Simulation summary

Within HSE06 on r2SCAN+rVV10 geometries, an antiparallel HfSe2 homobilayer with the stacking sequence AbC AcB (compressive normal stress of 4 GPa across the layers, letters run bottom to top, capital letters denote anions) (remark: not checked against measurements) is found to have a ⟨φ⟩_top − ⟨φ⟩_bottom (layer averages of the electrostatic potential at the atoms) of 57.4 mV.
an antiparallel SnSe2 homobilayer with the stacking sequence AbC AcB (compressive normal stress of 4 GPa across the layers, letters run bottom to top, capital letters denote anions) was studied in HSE06 on r2SCAN+rVV10 geometries (remark: not checked against measurements), where its ⟨φ⟩_top − ⟨φ⟩_bottom (layer averages of the electrostatic potential at the atoms) equals 49.3 mV.
an antiparallel PtS2 homobilayer with the stacking sequence AbC AcB (site order: bottom to top, uppercase = anion) was studied in rev-vdW-DF2 with spin-orbit coupling (remark: not checked against measurements), where its ⟨φ⟩_top − ⟨φ⟩_bottom (layer averages of the electrostatic potential at the atoms) equals 100.4 mV.
an antiparallel bilayer of PtSe2 in AbC AcB stacking (at -2% biaxial strain, sites lettered from the bottom, anions in capitals) was studied in rev-vdW-DF2 with spin-orbit coupling (remark: not checked against measurements), where its ⟨φ⟩_top − ⟨φ⟩_bottom (layer averages of the electrostatic potential at the atoms) equals 72.6 mV.
Within rev-vdW-DF2 with spin-orbit coupling, parallel-stacked bilayer WSi2N4 (AbBcBbA BcCaCcB) (site order: bottom to top, uppercase = anion) (remark: not checked against measurements) is found to have a ⟨φ⟩_top − ⟨φ⟩_bottom (layer averages of the electrostatic potential at the atoms) of 135.7 mV.
a parallel bilayer of BN in Ab Bc stacking (at -1% biaxial strain, sites lettered from the bottom, anions in capitals) was studied in HSE06 on r2SCAN+rVV10 geometries (remark: not checked against measurements), where its ⟨φ⟩_top − ⟨φ⟩_bottom (layer averages of the electrostatic potential at the atoms) equals 101.4 mV.
an antiparallel ZrSe2 homobilayer with the stacking sequence AbC AcB (compressive normal stress of 8 GPa across the layers, letters run bottom to top, capital letters denote anions) was studied in rev-vdW-DF2 with spin-orbit coupling (remark: not checked against measurements), where its ⟨φ⟩_top − ⟨φ⟩_bottom (layer averages of the electrostatic potential at the atoms) equals 58.7 mV.
Within rev-vdW-DF2 with spin-orbit coupling, bilayer α-In2Se3 with oppositely polarized layers (tetrahedral sides outward) in AbBcA BaCcB registry (compressive normal stress of 2 GPa across the layers, letters run bottom to top, capital letters denote anions) (remark: not checked against measurements; a layer's own planes slip at some shifts, so it may keep its form only by symmetry) is found to have a ⟨φ⟩_top − ⟨φ⟩_bottom (layer averages of the electrostatic potential at the atoms) of 51.2 mV.